Simulation summary

| Formula | Symmetry | Case | Functional | Remark | Result |
|---|---|---|---|---|---|
| cubic CuGa5O8 | No. 216 | Cl_i center | r²SCAN | with one O atom pushed out of its site | volume that one added Cl atom takes up 21.0 Å³ |
| orthorhombic NTi3Zn | No. 63 | Cl_i center | r²SCAN | with one N atom pushed out of its site | volume that one added Cl atom takes up 18.1 Å³ |
| rhombohedral CNTi2 | No. 166 | Cl_i center | r²SCAN | - | volume that one added Cl atom takes up 19.8 Å³; change of the cell's net moment with one Cl atom added 0.00 μB |
| MgZr2N3 | Pnma | interstitial Cl | r²SCAN | - | volume that one added Cl atom takes up 23.2 Å³; change of the cell's net moment with one Cl atom added 0.00 μB |
| tetragonal O10Sr4Ti3 | No. 139 | Cl_i center | r²SCAN | with one O atom pushed out of its site | volume that one added Cl atom takes up 24.2 Å³ |
| orthorhombic Ni5Si2 | No. 66 | Cl_i center | r²SCAN | - | volume that one added Cl atom takes up 19.0 Å³; change of the cell's net moment with one Cl atom added 0.00 μB |
| hexagonal magnesium boronitride | - | Cl_i center | r²SCAN | - | volume that one added Cl atom takes up 10.3 Å³; change of the cell's net moment with one Cl atom added 0.99 μB |
| NbV2C2 | R-3m | interstitial Cl | r²SCAN | with one C atom pushed out of its site | volume that one added Cl atom takes up 13.6 Å³ |